At the r2SCAN level, V8Co3Pd9 (#8) (remark: doubtful: it includes the strain energy of another functional's geometry) shows a ΔH_mix relative to V2Co3 (Cmcm) and V2Pd3 (Cmcm) of -5.105 meV per atom.